trigonal ordered Cd0.875Zn0.125S (P3m1, #156) by PET-MAD-S 1.6 (machine-learned potential) -> lattice thermal conductivity at 300 K, averaged over x, y and z 6.464 W/mK, in-plane (⊥ c) lattice thermal conductivity at 300 K 6.767 W/mK, c-axis component of the lattice thermal conductivity tensor at 300 K 5.857 W/mK, average κL at 300 K (isotopically pure) 6.661 W/mK
Si3GeSn2 (I-4m2) by DFT (r2SCAN) (remark: doubtful: two programs disagree under PBEsol) -> lattice thermal conductivity at 300 K, averaged over x, y and z 53.43 W/mK, in-plane (⊥ c) lattice thermal conductivity at 300 K 58.44 W/mK, average κL at 300 K (isotopically pure) 69.89 W/mK
β-tellurium trioxide, under biaxial strain of -1% in the (0001) plane by PET-MAD-S 1.6+D3(BJ) (machine-learned potential) -> lattice thermal conductivity at 300 K, averaged over x, y and z 66.42 W/mK, in-plane (⊥ c) lattice thermal conductivity at 300 K 57.29 W/mK, c-axis component of the lattice thermal conductivity tensor at 300 K 84.67 W/mK, average κL at 300 K (isotopically pure) 69.47 W/mK
ZnO (F-43m) by DFT-PBEsol -> lattice thermal conductivity at 300 K, averaged over x, y and z 53.87 W/mK; vs experimental value: ZnO (P63mc): thermal conductivity = 60 W/(m K) (ceramic, 298 K, 0.5% porosity)
Mg2BeHg3Te6 (P3m1) by DFT (r2SCAN) (remark: doubtful) -> lattice thermal conductivity at 300 K, averaged over x, y and z 0.775 W/mK, c-axis component of the lattice thermal conductivity tensor at 300 K 0.467 W/mK, average κL at 300 K (isotopically pure) 0.781 W/mK
diamond-cubic Ge (Fd-3m), at 1 GPa by PET-OMAD-S (machine-learned potential) -> lattice thermal conductivity at 300 K, averaged over x, y and z 43.42 W/mK, average κL at 300 K (isotopically pure) 48.25 W/mK; vs experimental value: Ge (diamond, Fd-3m) at ambient pressure: thermal conductivity = 0.6 W/(cm K)
trigonal BeZn2Te3 (P3m1, #156) by PET-MAD-S 1.6 (machine-learned potential) -> lattice thermal conductivity at 300 K, averaged over x, y and z 22.03 W/mK, in-plane (⊥ c) lattice thermal conductivity at 300 K 22.77 W/mK, c-axis component of the lattice thermal conductivity tensor at 300 K 20.55 W/mK, average κL at 300 K (isotopically pure) 23.12 W/mK
rhombohedral KYSe2 (R3m, #160) by PET-OMAD-S (machine-learned potential) -> lattice thermal conductivity at 300 K, averaged over x, y and z 3.177 W/mK, in-plane (⊥ c) lattice thermal conductivity at 300 K 4.084 W/mK, c-axis component of the lattice thermal conductivity tensor at 300 K 1.363 W/mK, average κL at 300 K (isotopically pure) 3.222 W/mK
tetragonal lanthanum oxytelluride (La2O2Te) (I4/mmm, #139) by PET-OMat-S (machine-learned potential) -> lattice thermal conductivity at 300 K, averaged over x, y and z 7.288 W/mK, in-plane (⊥ c) lattice thermal conductivity at 300 K 9.116 W/mK, c-axis component of the lattice thermal conductivity tensor at 300 K 3.631 W/mK, average κL at 300 K (isotopically pure) 7.509 W/mK
trigonal CuAgAl2O4 (P-3m1, #164), (2+2) SL by DFT (r2SCAN) -> lattice thermal conductivity at 300 K, averaged over x, y and z 37.81 W/mK, in-plane (⊥ c) lattice thermal conductivity at 300 K 43.79 W/mK, c-axis component of the lattice thermal conductivity tensor at 300 K 25.85 W/mK, average κL at 300 K (isotopically pure) 38.27 W/mK
Ca2CdO3 (P-3m1) by PET-MAD-S 1.6 (machine-learned potential) -> lattice thermal conductivity at 300 K, averaged over x, y and z 7.066 W/mK, in-plane (⊥ c) lattice thermal conductivity at 300 K 7.971 W/mK, c-axis component of the lattice thermal conductivity tensor at 300 K 5.254 W/mK, average κL at 300 K (isotopically pure) 7.175 W/mK
cubic ordered CdTe0.25Se0.75 (P-43m, #215) by PET-OMat-S (machine-learned potential) -> lattice thermal conductivity at 300 K, averaged over x, y and z 5.372 W/mK, average κL at 300 K (isotopically pure) 5.448 W/mK
MgZn3S2Se2 (P3m1) by DFT (r2SCAN) (remark: doubtful) -> lattice thermal conductivity at 300 K, averaged over x, y and z 12.95 W/mK, c-axis component of the lattice thermal conductivity tensor at 300 K 9.799 W/mK, average κL at 300 K (isotopically pure) 13.53 W/mK
orthorhombic ordered Si0.5Ge0.5O2 (P21212, #18) by PET-OMat-S (machine-learned potential) -> lattice thermal conductivity at 300 K, averaged over x, y and z 21.18 W/mK, average κL at 300 K (isotopically pure) 21.85 W/mK
zinc selenide (ZnSe), strained +3.38% in shear between [110] and [001] by PET-OMat-S (machine-learned potential) -> lattice thermal conductivity at 300 K, averaged over x, y and z 14.96 W/mK, average κL at 300 K (isotopically pure) 15.72 W/mK; vs experimental value: unstrained ZnSe (F-43m): thermal conductivity = 19 W/(m K) (298 K)
trigonal ordered Cs0.5Rb0.5ZnSb (P-3m1, #164) by DFT (r2SCAN) -> lattice thermal conductivity at 300 K, averaged over x, y and z 2.201 W/mK, in-plane (⊥ c) lattice thermal conductivity at 300 K 2.890 W/mK, c-axis component of the lattice thermal conductivity tensor at 300 K 0.822 W/mK, average κL at 300 K (isotopically pure) 2.242 W/mK
orthorhombic copper germanium sulfide (Cu2GeS3) (Imm2, #44) by PET-MAD-S 1.6 (machine-learned potential) -> lattice thermal conductivity at 300 K, averaged over x, y and z 5.978 W/mK, average κL at 300 K (isotopically pure) 6.031 W/mK; vs experimental value: Cu2GeS3 (high-temperature, F-43m): thermal conductivity = 1.2 W/(m K) (300 K)
cubic LiZrPdGa (F-43m, #216) by DFT (r2SCAN) -> lattice thermal conductivity at 300 K, averaged over x, y and z 11.47 W/mK, average κL at 300 K (isotopically pure) 12.42 W/mK
cubic NaLaAuSb (F-43m, #216) by DFT (r2SCAN) -> lattice thermal conductivity at 300 K, averaged over x, y and z 0.560 W/mK, average κL at 300 K (isotopically pure) 0.561 W/mK
tetragonal magnesium telluride (MgTe) (P42/mnm, #136), under an applied pressure of 4 GPa by DFT-PBEsol -> lattice thermal conductivity at 300 K, averaged over x, y and z 11.18 W/mK, in-plane (⊥ c) lattice thermal conductivity at 300 K 11.14 W/mK, c-axis component of the lattice thermal conductivity tensor at 300 K 11.24 W/mK, average κL at 300 K (isotopically pure) 11.62 W/mK
trigonal ordered LiTa0.5Nb0.5O2 (P-3m1, #164), (2+2) SL by PET-OMat-S+D3(BJ) (machine-learned potential) -> lattice thermal conductivity at 300 K, averaged over x, y and z 19.17 W/mK, in-plane (⊥ c) lattice thermal conductivity at 300 K 27.33 W/mK, c-axis component of the lattice thermal conductivity tensor at 300 K 2.863 W/mK, average κL at 300 K (isotopically pure) 19.40 W/mK
trigonal InAl2P2As (P3m1, #156), under biaxial strain of +3% in the (10-10) plane by PET-MAD-S 1.6 (machine-learned potential) -> lattice thermal conductivity at 300 K, averaged over x, y and z 22.51 W/mK, in-plane (⊥ c) lattice thermal conductivity at 300 K 28.01 W/mK, c-axis component of the lattice thermal conductivity tensor at 300 K 11.51 W/mK, average κL at 300 K (isotopically pure) 22.53 W/mK
pyrite-type zinc disulfide by PET-OMat-S (machine-learned potential) -> lattice thermal conductivity at 300 K, averaged over x, y and z 2.157 W/mK, average κL at 300 K (isotopically pure) 2.166 W/mK
orthorhombic Hg3SSe2 (Cmc21, #36) by DFT-PBEsol (remark: doubtful) -> lattice thermal conductivity at 300 K, averaged over x, y and z 0.757 W/mK, average κL at 300 K (isotopically pure) 0.759 W/mK